{"formula": "Sr3Cu2Ge3", "sg": "Cmcm", "case": "(110) surface, 7.9 Å film", "xc": "r2SCAN meta-GGA", "work function φ [eV]": 3.0}
{"formula": "tetragonal intermetallic Zr2CrZn (110) surface", "sg": "P4/mmm", "case": "11.5 Å film", "xc": "BEEF-vdW", "work function φ [eV]": 4.3}